DFT results

DD-PBE0 on HSE06 geometries gives a N-on-O substitution (NO) in alpha-quartz germanium(IV) oxide (charge +1, spin 1, about C1 symmetry, nucleus: Ge with 3 O at 1.71 to 1.72 Å and 1 N at 1.95 Å, 1.95 Å from the atom with the most spin) (remark: a lower, rearranged state exists) an e²qQ/h of ⁷³Ge of -65.4 MHz and a spin density integrated over the atom's Voronoi cell of -0.006 electrons.
r2SCAN on HSE06 geometries predicts that a B–Ge defect pair (BSi–GeSi) in quartz (silicon(IV) oxide) (P3221, No. 154) (charge 0, spin 1/2, about C1 symmetry, nucleus: Ge with 4 O at 1.72 to 1.77 Å, part of the defect, 1.77 Å from the atom with the most spin) has an e²qQ/h of ⁷³Ge of -10.4 MHz and a spin density integrated over the atom's Voronoi cell of -0.009 electrons.